{"formula": "TiW3Al2C2", "sg": "P3m1", "xc": "r²SCAN", "bulk modulus B0 [GPa]": 201}